{"compound": "sublimation Ga2(C6H12NO)2(Me)4(s) → Ga2(C6H12NO)2(Me)4(g) (C6H12NO has SMILES CC([O-])=NC(C)(C)C)", "system": "molecular crystal, space group P-1, hypothetical packing copied from the Al analogue", "method": "rev-vdW-DF2", "remark": "this method missed its lab check on differences between like compounds; a free molecule has an imaginary mode; this functional's sublimation energies depend on the pseudopotentials", "E_sub (no ZPE or thermal corrections) [kJ/mol]": 123.9, "heat of sublimation at 298 K [kJ/mol]": 116.8, "cohesive energy of the crystal relative to unrelaxed molecules [kJ/mol]": 130.2, "energy of the gas-phase optimised molecule relative to the isolated molecule in its crystal conformation [kJ/mol]": -6.2}
{"compound": "solid Os(C5H5)2", "system": "molecular crystal, space group Pnma, 4 formula units per primitive cell, hypothetical packing copied from the Ru analogue", "method": "r2SCAN+rVV10//rev-vdW-DF2", "remark": "the same calculation in rev-vdW-DF2 missed its lab check on differences between like compounds", "E_sub (no ZPE or thermal corrections) [kJ/mol]": 100.7, "heat of sublimation at 298 K [kJ/mol]": 94.4}
{"compound": "solid Nb(C9H20N3)(NMe2)4 (C9H20N3 has SMILES CCN=C([N-]C(C)(C)C)N(C)C)", "system": "molecular crystal, space group P21/c, Z = 4 in the primitive cell, hypothetical structure based on the Ta analogue", "method": "r2SCAN+rVV10//rev-vdW-DF2", "remark": "the same calculation in rev-vdW-DF2 missed its lab check on differences between like compounds", "E_sub (no ZPE or thermal corrections) [kJ/mol]": 131.4, "heat of sublimation at 298 K [kJ/mol]": 128.8}
{"compound": "solid Al(C19H36N3)Cl2 (C19H36N3 has SMILES CC(C)N(C(=NC1CCCCC1)[N-]C1CCCCC1)C(C)C)", "system": "molecular crystal, space group C2/c, 2 formula units per primitive cell", "method": "r2SCAN-D4//rev-vdW-DF2", "remark": "the same calculation in rev-vdW-DF2 missed its lab check on differences between like compounds", "E_sub (no ZPE or thermal corrections) [kJ/mol]": 139.5, "molar enthalpy of sublimation at T = 298 K, taken as the electronic sublimation energy minus 2RT [kJ/mol]": 134.6, "change in D4 dispersion energy on sublimation (static, gas minus crystal) [kJ/mol]": 83.1}
{"compound": "solid Ga(CH2SiMe3)3 (CH2SiMe3 has SMILES C[Si](C)(C)[CH2-])", "system": "molecular crystal, space group P-1, Z = 2 in the primitive cell, hypothetical structure based on the In analogue", "method": "rev-vdW-DF2", "remark": "this method missed its lab check on differences between like compounds; this functional's sublimation energies depend on the pseudopotentials", "E_sub (no ZPE or thermal corrections) [kJ/mol]": 109.2, "molar enthalpy of sublimation at T = 298 K, taken as the electronic sublimation energy minus 2RT [kJ/mol]": 104.3, "cohesive energy of the crystal relative to unrelaxed molecules [kJ/mol]": 136.8, "energy of the gas-phase optimised molecule relative to the isolated molecule in its crystal conformation [kJ/mol]": -27.5}
{"compound": "sublimation 1/2 Al2(C7H17N2)2H4(s) → AlC7H19N2(g) (C7H17N2 has SMILES CN(C)CC(C)(C)C[NH-])", "system": "molecular crystal, space group P21/c, Z = 2 in the primitive cell, hypothetical structure based on the Ga analogue", "method": "r2SCAN-D4//rev-vdW-DF2", "remark": "the same calculation in rev-vdW-DF2 missed its lab check on differences between like compounds", "E_sub (no ZPE or thermal corrections) [kJ/mol]": 111.7, "molar enthalpy of sublimation at T = 298 K, taken as the electronic sublimation energy minus 2RT [kJ/mol]": 106.8}
{"compound": "solid Cu(C13H17N2)2 (C13H17N2 has SMILES CCN=C(C)C=C([N-]C)c1ccccc1)", "system": "molecular crystal, space group P-1, 2 formula units per primitive cell", "method": "PBE0-D4//rev-vdW-DF2", "remark": "the same calculation in rev-vdW-DF2 missed its lab check on differences between like compounds", "E_sub (no ZPE or thermal corrections) [kJ/mol]": 148.2, "molar enthalpy of sublimation at T = 298 K, taken as the electronic sublimation energy minus 2RT [kJ/mol]": 143.2, "change in D4 dispersion energy on sublimation (static, gas minus crystal) [kJ/mol]": 173.8}
{"compound": "sublimation 1/2 Ag2(thd)2(PEt3)2(s) → AgC17H34O2P(g)", "system": "molecular crystal, sp. gr. P-1, Z(primitive) = 2", "method": "r2SCAN-D4//rev-vdW-DF2", "remark": "the same calculation in rev-vdW-DF2 missed its lab check on differences between like compounds", "E_sub (no ZPE or thermal corrections) [kJ/mol]": 139.5, "molar enthalpy of sublimation at T = 298 K, taken as the electronic sublimation energy minus 2RT [kJ/mol]": 134.5}
{"compound": "solid Sc(C5H7O3)3 (C5H7O3 has SMILES COC(=O)C=C(C)[O-])", "system": "molecular crystal, space group P-1, Z = 2 in the primitive cell, hypothetical structure based on the Al analogue", "method": "rev-vdW-DF2", "remark": "this method missed its lab check on differences between like compounds; this functional's sublimation energies depend on the pseudopotentials", "E_sub (no ZPE or thermal corrections) [kJ/mol]": 136.8, "molar enthalpy of sublimation at T = 298 K, taken as the electronic sublimation energy minus 2RT [kJ/mol]": 131.9, "cohesive energy of the crystal relative to unrelaxed molecules [kJ/mol]": 146.8, "energy of the gas-phase optimised molecule relative to the isolated molecule in its crystal conformation [kJ/mol]": -9.9}
{"compound": "sublimation Al2(NEt2)2(tBu)2H2(s) → Al2(NEt2)2(tBu)2H2(g)", "system": "molecular crystal, space group P21/c, Z = 2 in the primitive cell, hypothetical structure based on the Ga analogue", "method": "r2SCAN+rVV10//rev-vdW-DF2", "remark": "the same calculation in rev-vdW-DF2 missed its lab check on differences between like compounds", "E_sub (no ZPE or thermal corrections) [kJ/mol]": 121.4, "molar enthalpy of sublimation at T = 298 K, taken as the electronic sublimation energy minus 2RT [kJ/mol]": 116.4}
{"compound": "solid Ru(C6H5O)(C5H5) (C6H5O has SMILES [O-]C=C1C=CC=C1)", "system": "molecular crystal, space group P212121, 4 formula units per primitive cell, hypothetical packing copied from the Fe analogue", "method": "rev-vdW-DF2", "remark": "this method missed its lab check on differences between like compounds; this functional's sublimation energies depend on the pseudopotentials", "E_sub (no ZPE or thermal corrections) [kJ/mol]": 102.7, "heat of sublimation at 298 K [kJ/mol]": 96.2, "cohesive energy of the crystal relative to unrelaxed molecules [kJ/mol]": 104.8, "energy of the gas-phase optimised molecule relative to the isolated molecule in its crystal conformation [kJ/mol]": -2.1}
{"compound": "sublimation 1/2 Os2(C5HF6N2)2(CO)6(s) → OsC8F6HN2O3(g) (C5HF6N2 has SMILES FC(F)(F)c1cc(C(F)(F)F)[n-]n1)", "system": "molecular crystal, sp. gr. P-421m, Z(primitive) = 2", "method": "PBE0-D4//rev-vdW-DF2", "remark": "the same calculation in rev-vdW-DF2 missed its lab check on differences between like compounds", "E_sub (no ZPE or thermal corrections) [kJ/mol]": 315.1, "heat of sublimation at 298 K [kJ/mol]": 306.2}
{"compound": "the sublimation 1/2 Zr2(acac)2(OiPr)6(s) → ZrC14H28O5(g)", "system": "molecular crystal, space group P-1, 1 formula unit per primitive cell", "method": "r2SCAN-D4//rev-vdW-DF2", "remark": "the same calculation in rev-vdW-DF2 missed its lab check on differences between like compounds; the volume may be wrong, to judge by measurements", "E_sub (no ZPE or thermal corrections) [kJ/mol]": 162.3, "heat of sublimation at 298 K [kJ/mol]": 158.9}
{"compound": "sublimation Al3(OMe)3Cl6(s) → Al3(OMe)3Cl6(g)", "system": "molecular crystal, sp. gr. P21/c, Z(primitive) = 4", "method": "rev-vdW-DF2", "remark": "this method missed its lab check on differences between like compounds; this functional's sublimation energies depend on the pseudopotentials", "E_sub (no ZPE or thermal corrections) [kJ/mol]": 121.5, "heat of sublimation at 298 K [kJ/mol]": 115.7, "cohesive energy of the crystal relative to unrelaxed molecules [kJ/mol]": 124.0, "energy of the gas-phase optimised molecule relative to the isolated molecule in its crystal conformation [kJ/mol]": -2.5}
{"compound": "the sublimation Cu3(C5H4F3N2)3(s) → Cu3(C5H4F3N2)3(g) (C5H4F3N2 has SMILES Cc1cc(C(F)(F)F)n[n-]1)", "system": "molecular crystal, space group Cc, 2 formula units per primitive cell", "method": "r2SCAN-D4//rev-vdW-DF2", "remark": "the same calculation in rev-vdW-DF2 missed its lab check on differences between like compounds", "E_sub (no ZPE or thermal corrections) [kJ/mol]": 182.1, "molar enthalpy of sublimation at T = 298 K, taken as the electronic sublimation energy minus 2RT [kJ/mol]": 177.2, "change in D4 dispersion energy on sublimation (static, gas minus crystal) [kJ/mol]": 103.3}
{"compound": "sublimation 1/2 Cd2(S2CNEt2)4(s) → CdC10H20N2S4(g)", "system": "molecular crystal, sp. gr. P21/c, Z(primitive) = 2", "method": "r2SCAN+rVV10//rev-vdW-DF2", "remark": "the same calculation in rev-vdW-DF2 missed its lab check on differences between like compounds", "E_sub (no ZPE or thermal corrections) [kJ/mol]": 174.8, "heat of sublimation at 298 K [kJ/mol]": 171.3}
{"compound": "solid Sb4O6 (SMILES [O]1[Sb]2[O][Sb]3[O][Sb]1[O][Sb]([O]2)[O]3)", "system": "molecular crystal, space group Fd-3m, 2 formula units per primitive cell", "method": "PBE0-D4//rev-vdW-DF2", "remark": "the same calculation in rev-vdW-DF2 missed its lab check on differences between like compounds", "E_sub (no ZPE or thermal corrections) [kJ/mol]": 245.5, "heat of sublimation at 298 K [kJ/mol]": 242.2, "change in D4 dispersion energy on sublimation (static, gas minus crystal) [kJ/mol]": 177.1}
{"compound": "the sublimation Ti2(C6H15NSi)2(NMe2)4(s) → Ti2(C6H15NSi)2(NMe2)4(g) (C6H15NSi has SMILES CC(C)(C)[Si](C)(C)[N-2])", "system": "molecular crystal, space group P21/c, 2 formula units per primitive cell", "method": "rev-vdW-DF2", "remark": "this method missed its lab check on differences between like compounds; this functional's sublimation energies depend on the pseudopotentials", "E_sub (no ZPE or thermal corrections) [kJ/mol]": 149.7, "heat of sublimation at 298 K [kJ/mol]": 146.6, "cohesive energy of the crystal relative to unrelaxed molecules [kJ/mol]": 152.8, "energy of the gas-phase optimised molecule relative to the isolated molecule in its crystal conformation [kJ/mol]": -3.2}
{"compound": "Ta4Cl16F4 sublimation to TaCl4F vapor (per 1/4 mol of Ta4Cl16F4)", "system": "molecular crystal, SG I-4, 1 f.u./primitive cell", "method": "PBE0-D4//rev-vdW-DF2", "remark": "the same calculation in rev-vdW-DF2 missed its lab check on differences between like compounds", "E_sub (no ZPE or thermal corrections) [kJ/mol]": 89.0, "heat of sublimation at 298 K [kJ/mol]": 84.4}
{"compound": "sublimation Al2(tBu)2(NEtMe)2Cl2(s) → Al2(tBu)2(NEtMe)2Cl2(g)", "system": "molecular crystal, sp. gr. P-421c, Z(primitive) = 4", "method": "PBE0-D4//rev-vdW-DF2", "remark": "the same calculation in rev-vdW-DF2 missed its lab check on differences between like compounds", "E_sub (no ZPE or thermal corrections) [kJ/mol]": 104.2, "molar enthalpy of sublimation at T = 298 K, taken as the electronic sublimation energy minus 2RT [kJ/mol]": 99.3, "change in D4 dispersion energy on sublimation (static, gas minus crystal) [kJ/mol]": 105.8}
{"compound": "solid Mn(CO)5H", "system": "molecular crystal, space group C2/c, 4 formula units per primitive cell", "method": "r2SCAN-D4//rev-vdW-DF2", "remark": "the same calculation in rev-vdW-DF2 missed its lab check on differences between like compounds", "E_sub (no ZPE or thermal corrections) [kJ/mol]": 60.7, "heat of sublimation at 298 K [kJ/mol]": 56.1, "change in D4 dispersion energy on sublimation (static, gas minus crystal) [kJ/mol]": 36.3}
{"compound": "solid Ru(C5H4Cl)(C5H5) (C5H4Cl has SMILES Clc1cc[cH-]c1)", "system": "ordered model of a disordered molecular solid, space group P21/c, 8 formula units in the primitive cell, assumed isostructural with the iron analog", "method": "PBE0-D4//rev-vdW-DF2", "remark": "the same calculation in rev-vdW-DF2 missed its lab check on differences between like compounds", "E_sub (no ZPE or thermal corrections) [kJ/mol]": 80.2, "molar enthalpy of sublimation at T = 298 K, taken as the electronic sublimation energy minus 2RT [kJ/mol]": 75.3, "change in D4 dispersion energy on sublimation (static, gas minus crystal) [kJ/mol]": 87.7}
{"compound": "solid Nb(C2H6Se)Cl5 (C2H6Se has SMILES C[Se]C)", "system": "molecular crystal, space group Cmc21, 2 formula units per primitive cell", "method": "rev-vdW-DF2", "remark": "this method missed its lab check on differences between like compounds; this functional's sublimation energies depend on the pseudopotentials", "E_sub (no ZPE or thermal corrections) [kJ/mol]": 101.2, "heat of sublimation at 298 K [kJ/mol]": 96.5, "cohesive energy of the crystal relative to unrelaxed molecules [kJ/mol]": 103.5, "energy of the gas-phase optimised molecule relative to the isolated molecule in its crystal conformation [kJ/mol]": -2.3}
{"compound": "solid Sn(C6H10NS2)2(C4H9)2 (C6H10NS2 has SMILES S=C([S-])N1CCCCC1, C4H9 has SMILES [CH2-]CCC)", "system": "molecular crystal, sp. gr. C2/c, Z(primitive) = 2", "method": "r2SCAN+rVV10//rev-vdW-DF2", "remark": "the same calculation in rev-vdW-DF2 missed its lab check on differences between like compounds", "E_sub (no ZPE or thermal corrections) [kJ/mol]": 185.7, "molar enthalpy of sublimation at T = 298 K, taken as the electronic sublimation energy minus 2RT [kJ/mol]": 180.7}